formula  symmetry  system  functional  remark  result
La2Co3RhPt6  C2/m  -  SevenNet-0 (machine-learned potential)  not the ground state  enthalpy of formation -0.5 eV atom⁻¹
MnCo  Pmma, orthorhombic  (100)-oriented surface, 11.6 Å film  LDA  doubtful: it includes the strain energy of another functional's geometry  surface energy 3.5 J/m²